First-principles data

Calculations on CdZn2S2Se [P3m1] with MACE-MPA-0+D3(BJ) (machine-learned potential) yield a cell volume per atom of 22.2 A^3/atom.